Formula & Space group & Functional & Remark & Energy of mixing from BN and BP in the P63mc structure [meV/atom] \\
\hline
B6P5N & P31m & LDA & doubtful: it includes the strain energy of another functional's geometry & 170.3 \\